We ran DD-RSH-CAM on a substitutional Hf impurity at the Mg site in magnesium monoxide [Fm3̄m] (remark: a further charge may be stable) and found that its highest stable charge is 2 e and its lowest stable charge is 0.00 e. When an O atom (bonded to 2 In and 1 Zn at 1.90 to 2.11 Å) in amorphous In-Ga-Zn oxide (In:Ga:Zn = 5:1:3) (defect-free, quenched sample 1) is calculated with HSE06 on r2SCAN geometries (remark: such values missed their lab check; a learned potential made the glass), the quadrupole coupling C_Q of ¹⁷O is 4.20 MHz. When a Ga atom (bonded to 4 O; 3.42 Å from the defect) at an O vacancy (charge 0; the missing O was bonded to 3 In and 1 Ga; nearest metals Ga at 1.4 Å, In at 1.9 Å, In at 2.2 Å, In at 2.6 Å and Ga at 3.4 Å) in amorphous InGaZnO₄ (a-InGaZnO₄) is calculated with HSE06 on r2SCAN geometries (remark: such values missed their lab check; a learned potential made the glass), the quadrupole coupling C_Q of ⁷¹Ga is 17.0 MHz. When wurtzite-structure GaN with 8.33% of its cation sites occupied by Sc (uniform switching path through layered-hexagonal, (0001) film, ε_biax = -1%, one quasirandom Ga₄₄Sc₄N₄₈ cell) is calculated with r2SCAN+rVV10 (remark: this method missed its lab check; real films switch at far lower fields), the intrinsic coercive field from the path's steepest slope (forward) is 44.4 MV/cm and the intrinsic coercive field from the path's steepest slope (backward) is 44.6 MV/cm. We ran r2SCAN+rVV10 on single V atom on freestanding monolayer h-BN with a tetravacancy (one B and its three nearest neighbours missing) (adatom at its binding site) (remark: this method missed its lab check) and found that its distance from the sheet's mid-plane is 0.00 Å. When the gas-phase abstraction Ru(dmpd)2 + CH3 → Ru(CH3C(CH2)CHC(CH2)CH2)(dmpd) + CH4 (dmpd: 2,4-dimethylpentadienyl) is calculated with ωB97X-D3(BJ), the reaction entropy at 298 K and 1 bar is 8.5 J/(mol K) and the zero-point contribution to the reaction enthalpy is 3.4 kJ/mol. We ran r2SCAN on a Ga atom (neighbours O at 1.88, 1.91, 1.95, 1.95 and 2.06 Å; nearest metal Ga at 2.87 Å; 3.17 Å from the defect) at interstitial H (charge 0; as unbonded H; nearest metals Ga at 2.6 Å, Ga at 2.9 Å, Ga at 2.9 Å, Ga at 2.9 Å and Ga at 3.0 Å) in amorphous Ga₂O₃ (a-Ga₂O₃) (remark: a learned potential made the glass; the structure isn't a minimum in HSE06; this form is never the stable one in HSE06) and found that its net s spin on the atom (in its PAW sphere) is -0.001 electrons, its net p spin on the atom (in its PAW sphere) is -0.001 electrons and its net d spin on the atom (in its PAW sphere) is 0.000 electrons. When the gas-phase ion-pair formation e⁻ + BH2(OiPr) → BH2⁻ + OiPr⁺ (rearranged) + e⁻ is calculated with PBE0-D3(BJ)//ωB97X-D3(BJ) (remark: not checked against measurements; a ground state's spin is unsure), the thermochemical threshold energy at 0 K is 11.13 eV. When the first intermediate in the aqueous cleavage of the Si-O bond of SiF3-OGe(OH)3 (a cluster model of SiGe's oxide) by HF with H3O⁺ (3 further explicit waters, etchant at 1 mol/L, its parts already together, associative path; at this point: adduct) is calculated with B3LYP-D4/C-PCM, the Si-O distance (bond to the leaving group) is 1.650 Å. We ran HISS on interstitial H in non-crystalline In-Zn oxide of metal ratio In:Zn = 1:3 (mean over sites, Fermi level at the conduction band minimum, against ½H₂) (remark: a learned potential made the glass; not checked against measurements) and found that its formation energy (charge +1) is -0.51 eV. We ran HSE06-D3(BJ)//r2SCAN+rVV10 on the etch step (*O)3Si(OH) + HF(g) + H2O(g) → (*O)2SiF(OH) + *OH + H2O(g) (HF breaking the Si-O back bond, with H2O as the proton's relay) on SiO₂ (amorphous, free surface OH: 1.4 nm⁻²) (Si center with Si-O distances of 1.62, 1.63, 1.65 and 1.66 Å before reaction, 1.66 Å bond cleaved, 1.45 nm² simulation cell) (remark: one patch of a glass that a learned potential made; one site of one small amorphous model; the surface is metastable, as it has a lower form) and found that its calculated gap of the thin slab with its surface states (before the step) is 6.90 eV, its highest occupied level of the slab (before the step, relative to vacuum) is -8.95 eV, its lowest unoccupied level of the slab (before the step, relative to vacuum) is -2.05 eV and its calculated gap of the thin slab with its surface states (at the transition state) is 6.75 eV. We ran r2SCAN on the coherent twin boundary through the cations on (111) in ScN [Fm-3m] (repeated every 28 Å) (remark: not checked against measurements) and found that its calculated band gap narrowing is 0.060 eV, its valence band edge relative to the perfect crystal's is 0.034 eV and its conduction band edge relative to the perfect crystal's is -0.027 eV. When W on Mo's site at the 1/2⟨111⟩ 71° mixed dislocation in Mo [Im-3m] (Burgers vector 1/2⟨111⟩, line along ⟨111⟩, glide plane (110), one defect per 8.1 Å of line) is calculated with PBEsol, the distance from W to its nearest atom (at the core) is 2.66 Å, the Löwdin charge of W (at the core) is 0.14 e, the distance of its best site from the core's centre is 5.0 Å and the excess Voronoi volume of its best site in the clean core is 3.9 %. When an N atom (bonded to N and O) of intact adsorbed N2O on amorphous HfO₂ surface at a coverage of 6.7 OH per nm² (surface coverage 0.84 nm⁻²) is calculated with HSE06 ΔSCF on r2SCAN+rVV10 geometries (remark: its lab check passed, but had no case like this; one small patch, and a learned potential made the glass; less sure, as electrons probably drifted into a level that the hole pulls down; functionals disagree widely), the core-level N 1s binding energy (from the vacuum level of the adsorbate-free surface, calibrated to one measured line) is 410.94 eV. When substitutional In in diamond cubic elemental silicon [Fd3̄m] (charge 0, spin 1/2, about Cs symmetry, nucleus: Si with 4 Si at 2.35 to 2.36 Å, 3.72 Å from the atom with the most spin) is calculated with PBEsol on HSE06 geometries (remark: the cell is far too small for this state), the net spin on the atom (in its Voronoi cell) is 0.019 electrons. We ran LC-ωPBE-D3(BJ)/SMD//B3LYP-D4 on the aqueous oxidation of the Si-Si bond of Si(OH)-Si under the dimer of a nine-atom cage cut from Si(100) and capped with H (a cluster model of silicon) by HO2⁻ (3 more waters included explicitly, 1 mol dm⁻³ etchant, oxidation proceeds stepwise) (remark: this method missed its lab check) and found that its Gibbs energy of the reactant complex relative to the separated reactants (25 °C) is -17.1 kJ/mol, its Gibbs energy of the first transition state relative to the separated reactants (Si-O forms, 25 °C) is 19.9 kJ/mol, its Gibbs energy of the intermediate relative to the separated reactants (adduct, 25 °C) is 8.8 kJ/mol, its Gibbs energy of the second transition state relative to the separated reactants (Si-O forms, Si-Si breaks, O-O breaks and H transfer, 25 °C) is 41.0 kJ/mol and its Gibbs energy of the product complex relative to the separated reactants (25 °C) is -506.6 kJ/mol.